First-principles data

## BiInO3 in R32, No. 155, neutral oxygen interstitial (O_i), supercell size: 30 atoms, reference: pure elements
PBE+D3(BJ) results
remark: doubtful: it includes the strain energy of another functional's geometry
E_f: 0.75 eV

## TaW3Si8 in Cmmm, No. 65, tin dopant on a silicon site (Sn_Si) (next to 5 Si, 1 Ta and 4 W), 1 out of 24
DFT-PBEsol results
lattice constant a: 4.579 Å
lattice parameter b: 7.950 Å
unit-cell edge length c: 9.147 Å
⟨d⟩ from the doped site to its 10 NNs: 2.712 Å
relative change in volume per atom: 1.855 %

## ordered Al0.75In0.25 in Pm-3m, No. 221
DFT-PBE results
V/N: 19.3 Å3/atom

## Heusler LiPd2Ge in Fm-3m, Al substituting for Ge, 25% Al
DFT-PBEsol results
near-Fermi-level density of states (DOS, window half-width ≈ 0.4 eV): 0.442 states/eV per atom

## InBP2 in P3m1, Ge substituting for In, 1 in 9
DFT-PBEsol results
near-Fermi-level density of states (DOS, window half-width ≈ 0.4 eV): 0.201 states/eV per atom

## β-Nb2N in P-31m
optB88-vdW results
near-Fermi-level density of states (DOS, window half-width ≈ 0.4 eV): 0.437 states/eV per atom

## HfTiV2O8 in Immm, No. 71
DFT-PBEsol results
V/N: 10.5 Å3/atom

## ordered InSe0.5S0.5 in P3m1, No. 156
PBE+D3(BJ) results
V/N: 27.7 Å3/atom

## TaNb4CN4 in P-6m2, No. 187, phosphorus dopant on a nitrogen site (P_N) (next to 6 Nb), 1 out of 16
DFT-PBE results
near-Fermi-level density of states (DOS, window half-width ≈ 0.4 eV): 0.304 states/eV per atom

## B2 AlNi in Pm-3m, (110) surface, 22.5 Å film
DFT (LDA) results
near-Fermi-level density of states (DOS, window half-width ≈ 0.2 eV): 0.450 states/eV per atom

## Cd3Mn2Te5 in Cm, No. 8
DFT-PBE results
maximum atom-resolved spin moment: 4.338 μB

## 2H-WTe2, sheet, number of layers: 1
HSE06@PBE results
electron affinity: 3.17 eV